{"formula": "Ni6V2O9", "sg": "P-31c", "case": "ion: Cu, by: interstitial, directions: 1", "xc": "HSE06 (on a learned potential's structures, which DFT didn't relax again where its forces were small, with any size correction from that potential's own relaxations, and in HSE06's lattice)", "Em (Cu_i, lowest-barrier path, HSE06) [eV]": 3.23}
{"formula": "YMnWO6", "sg": "Pna21", "xc": "r²SCAN", "formation energy per atom [eV/atom]": -2.8}
{"formula": "CaSn2Bi2", "sg": "R-3m", "xc": "r²SCAN", "total magnetic moment per atom [μ_B/atom]": 0.0}
{"formula": "vanadium dioxide(B)", "case": "neutral O-site vacancy (v_O), O-rich", "xc": "r²SCAN", "energy of formation [eV]": 3.7}
{"formula": "Ni2Pd4Cu3In3", "sg": "I4/mmm", "case": "(001) face", "xc": "RPA, on RPBE's structures", "CO adsorption energy E_ads calculated within the random-phase approximation (RPA) [eV]": -1.01}
{"formula": "Li3SbSe4", "sg": "Pna21", "xc": "r2SCAN+rVV10", "total magnetic moment per atom [μ_B/atom]": 0.0}
{"formula": "tetragonal lead tungstate", "xc": "r²SCAN", "optical dielectric constant calculated with r2SCAN": 4.57, "experiment": "electronic permittivity 4.3 (single crystal, in the basal plane, 293 K, infrared reflectivity oscillator fit)"}
{"formula": "Ta3W5Mo4", "sg": "C2/m", "xc": "GGA-PBEsol", "atomic volume [Å^3/atom]": 16}
{"formula": "SrFe7Sc15InS32", "sg": "R3m", "xc": "r²SCAN", "maximum on-site magnetic moment [μB]": 3.36, "magnetisation μ0M [T]": 0.04, "min(E_non-FM) − EFM [meV per magnetic atom]": -18}
{"formula": "CaCu16In8B7Se31Br", "sg": "P1", "xc": "r2SCANh", "atomic volume [Å^3/atom]": 21}
{"formula": "Zn3MoN4", "sg": "Pbca", "xc": "r²SCAN", "total magnetic moment per atom [μ_B/atom]": 0.0}
{"formula": "Ca10V6O25", "sg": "P1", "xc": "r²SCAN", "formation energy per atom [eV/atom]": -3.1}
{"formula": "V5FeNi2", "sg": "P-4m2", "xc": "r²SCAN", "elastic shear modulus [GPa]": 103, "Young's modulus [GPa]": 262}
{"formula": "PbCdTeO6", "sg": "C2", "xc": "r²SCAN", "calculated density [g/cm3]": 7.56, "E_hull (compound itself excluded from the hull) [meV atom⁻¹]": -2, "crystal binding energy relative to isolated atoms [eV/atom]": 3.71}
{"formula": "CoOs3Si4", "sg": "R3", "xc": "r²SCAN", "bulk modulus B [GPa]": 234}
{"formula": "Ba2O", "sg": "P4/nmm", "case": "(201) face", "xc": "r2SCAN+rVV10", "γ_surf [J/m²]": 0.4}